{"compound": "KYHf3CN4", "space_group": "P63mc", "method": "r2SCAN", "volumetric mass density [g/cm³]": 8.82, "energy relative to competing phases [meV/atom]": 48, "cohesive energy [eV atom⁻¹]": 6.63}
{"compound": "Li2CuVSe4", "space_group": "P-42m", "method": "r2SCAN", "volumetric mass density [g/cm³]": 3.50, "energy relative to competing phases [meV/atom]": 9, "cohesive energy [eV atom⁻¹]": 3.66}
{"compound": "AgAuZn2", "space_group": "I-4m2", "method": "r2SCAN", "volumetric mass density [g/cm³]": 11.59, "energy relative to competing phases [meV/atom]": 12, "cohesive energy [eV atom⁻¹]": 2.46, "electronic DOS g(E_F) [per eV per atom]": 0.19}
{"compound": "Zr5Zn4", "space_group": "I4/mmm", "method": "r2SCAN", "volumetric mass density [g/cm³]": 6.95, "energy relative to competing phases [meV/atom]": 6, "cohesive energy [eV atom⁻¹]": 4.10, "electronic DOS g(E_F) [per eV per atom]": 0.40}
{"compound": "BiTiSbO6", "space_group": "P312", "method": "r2SCAN+rVV10", "volumetric mass density [g/cm³]": 6.77, "energy relative to competing phases [meV/atom]": 36, "cohesive energy [eV atom⁻¹]": 5.19}
{"compound": "D03 FeCo3", "method": "r2SCAN", "volumetric mass density [g/cm³]": 8.64, "energy relative to competing phases [meV/atom]": 29, "cohesive energy [eV atom⁻¹]": 4.79, "electronic DOS g(E_F) [per eV per atom]": 0.89}
{"compound": "BaSeF", "space_group": "C2/m", "method": "r2SCANh", "volumetric mass density [g/cm³]": 5.15, "energy relative to competing phases [meV/atom]": 99}
{"compound": "Al3Ge", "space_group": "Cmcm", "method": "r2SCAN", "volumetric mass density [g/cm³]": 3.57, "energy relative to competing phases [meV/atom]": 35, "cohesive energy [eV atom⁻¹]": 3.63, "electronic DOS g(E_F) [per eV per atom]": 0.33}
{"compound": "Tl2PbTe3", "space_group": "P-3m1", "method": "r2SCAN+rVV10", "volumetric mass density [g/cm³]": 8.41, "energy relative to competing phases [meV/atom]": 59, "cohesive energy [eV atom⁻¹]": 2.82, "electronic DOS g(E_F) [per eV per atom]": 0.61}
{"compound": "Rb2Ba2ZrSb2Te2", "space_group": "C2/c", "method": "r2SCAN", "volumetric mass density [g/cm³]": 4.03, "energy relative to competing phases [meV/atom]": 146, "cohesive energy [eV atom⁻¹]": 3.50}
{"compound": "Rb6ZnTl6Ge6", "space_group": "R-3", "method": "PBEsol", "volumetric mass density [g/cm³]": 5.93, "energy relative to competing phases [meV/atom]": 90}
{"compound": "magnesium silicon arsenide (MgSiAs2)", "space_group": "Pna21", "method": "r2SCAN", "volumetric mass density [g/cm³]": 3.57, "cohesive energy [eV atom⁻¹]": 3.45}